compound; symmetry; case; functional; remark; result
low-cristobalite SiO2 (101) facet terminated by single silanols at 4.9/nm²; -; "C atom (bonded to 3 H and Al; one of 2 alike) of intact adsorbed AlMe2(OiPr), adsorption density 0.61 nm⁻²"; r²SCAN ΔSCF on r²SCAN+rVV10 geometries; not checked against measurements; initial-state part of the C 1s shift (relative to C bonded to 3 H and Al in gaseous AlMe2(OiPr)) -0.26 eV
bare monoclinic HfO2(-111); -; "C atom (bonded to H, N and 2 C; one of 2 alike) of intact adsorbed SiH3(NiPr2), coverage 0.76 per nm²"; HSE06 ΔSCF on r²SCAN+rVV10 geometries; "its lab check passed, but had no case like this; at best metastable, as a reacted form is lower"; C 1s core-level binding energy (CLBE, from the surface's pre-adsorption vacuum level, aligned to one measured peak) 290.69 eV
Ru; P6_3/mmc; Hf randomly substituted for Ru, c = 12.0/100 per lattice site; r²SCAN on PBEsol geometries; -; density of states at the Fermi level 0.80 states/(eV atom)